Compound & Case & Functional & DOS within ~0.2 eV of E$_{F}$ [states/eV per atom] \\
\hline
CaCu4Zn2 & (101) film, about 8 Å thick (on the ordered crystal's own axes) & HSE06 hybrid DFT & 0.358 \\